Computed values

PBE0 run on Li2MgBr4 (Cmmm) finished: calculated Eg = 6.54 eV
PBEsol run on intermetallic HfPt2Ga (P6_3/mmc) finished: average DOS within approximately ±0.2 eV of the Fermi level = 0.418 states/eV per atom, arithmetic mean of the Voigt and Reuss shear moduli = 72.36 GPa, VRH-averaged elastic modulus E = 194.0 GPa, C11 = 312.7 GPa, C12 = 172.8 GPa, C13 = 128.1 GPa
PET-OMAD-S (machine-learned potential) run on intermetallic MgRuPdIn (F-43m), -2.4% (111) biaxial strain (remark: without LO-TO splitting) finished: highest phonon wavenumber at q = 0 (without LO–TO splitting) = 306 1/cm
PBEsol run on Li2RaGeSe4 (I-42m) finished: min. optical phonon freq. at Γ (imag. as negative) = 52.26 1/cm, mean high-frequency relative permittivity = 5.886, direction-averaged n(0) = 2.426
r²SCAN run on Zn2GeSiAs4 (I-4) finished: average volume per atom = 22.0 Å^3/atom
MACE-MPA-0 (machine-learned potential) run on Cd6Te5Se (Cm), +1.5% (010) biaxial strain (remark: without LO-TO splitting) finished: highest phonon wavenumber at q = 0 (without LO–TO splitting) = 155 1/cm
evGW0@PBEsol run on ordered Ga0.5Al0.5N (Pmmn), -2% (100) biaxial strain finished: calculated lowest direct band-gap energy E_dir = 3.904 eV
HSE06 run on Ir4P4Te3S (R3), -1.5% (0001) biaxial strain finished: calculated Eg = 1.50 eV
r²SCAN run on scandium indium aluminum nitride Sc2InAlN4 (C2/m) (remark: doubtful) finished: electron effective mass = 0.63 mₑ
PBEsol run on ordered Mo0.5W0.5Ge2 (Cmmm), at 3 GPa finished: average volume per atom = 14.6 Å^3/atom
r²SCAN run on FrRb2Ag3Sb2 (R-3m) finished: min. optical phonon freq. at Γ (imag. as negative) = 34.55 1/cm
r²SCAN run on hafnium tin oxide HfSnO4 (C2/c) finished: highest Γ-point phonon frequency of the simulation cell = 740.8 1/cm